Calculated properties

an α-In2Se3-type monolayer of Ga2S3, at -2% biaxial strain, relaxed from a polar start, fourfold metal below and sixfold above by HSE06 on r2SCAN+rVV10 geometries (remark: not checked against measurements) -> Ev relative to the top-surface vacuum level (maximum at k = 0.27 × ΓM from Γ) -7.359 eV, E_CBM at M w.r.t. the vacuum above the top surface -4.695 eV
alpha-Ga2O3, Ga-site Fe (FeGa), growth conditions chosen to minimise the dopant's formation energy, chemical potentials of -2.59 eV (Fe) and -3.53 eV (Ga) referenced to the elements by r2SCAN with HSE06 band edges (remark: not checked against measurements) -> formation energy at the VBM for charge state +2 -2.75 eV, formation energy at the VBM for charge state +1 -1.26 eV, formation energy at the VBM for charge state 0 0.33 eV, formation energy at the VBM for charge state -1 4.52 eV, defect formation energy at mid-gap 0.33 eV
elementary step N(CH3)2* + * → CH3NCH2* + H* on Mo(321) by RPBE//rev-vdW-DF2 (remark: not checked against measurements) -> ΔrE for separately adsorbed species -0.16 eV
gaseous AlH(iBu), name: hydrido(isobutyl)aluminium by ωB97X-D3(BJ) -> Al–H distance (center to ligand) 1.610 angstrom, Al–C distance (center to ligand) 1.972 angstrom, C-Al-H bond angle 115 deg
elementary step SiH2N(CH3)2* + * → N(CH3)2* + SiH2* on Si-terminated NbSi2(10-12) by r2SCAN+rVV10//rev-vdW-DF2 (remark: not checked against measurements) -> ΔrE for separately adsorbed species -0.20 eV
aqueous conversion of [Zn(C4H4O6)(OH)(H2O)4]⁻ (octahedral, singlet, ligand bound by 1 carboxyl O, protonated at alcohol O ×2) to [Zn(C4H4O6)(OH)(H2O)]⁻ (square pyramidal, singlet, ligand bound by 1 alcohol OH and 2 carboxyl O, protonated at alcohol O and coordinated alcohol O), balanced by liquid water; ligand, in any protonation state: L-tartrate by ωB97M-V/SMD//B3LYP-D4 with 12 explicit outer waters and a learned potential's vibrations (remark: not checked against measurements; unsure by about 10 kJ/mol) -> ΔG°(25 °C) 0.0 kJ mol⁻¹
OH/NH-covered β-Si3N4(0001), with 6.0 OH nm⁻² and 6.0 NH nm⁻², reaction O-H* + MoCp2H2 → O-MoH2(C5H5)* + CpH (MoCp2H2 = bis(cyclopentadienyl)dihydridomolybdenum), 1.50 nm² supercell by r2SCAN+rVV10 (remark: the slab has a lower form) -> dTS(H–C) of the bond formed in the reaction 1.13 angstrom, dTS(Mo–O) of the bond formed in the reaction 2.97 angstrom, O–H separation at the saddle point for the bond that breaks 1.93 angstrom, lower bound on ν_imag of the transition state 172 cm^-1
α-quartz O2Si, Si-site Cu (CuSi), spin state with total moment 4 μB for defect charge +1 and 3 μB for defect charge 0 by HSE (remark: the same atoms are lower as another defect) -> (+1/0) charge transition level above the VBM 0.68 eV, donor ionization energy (+1/0) 7.15 eV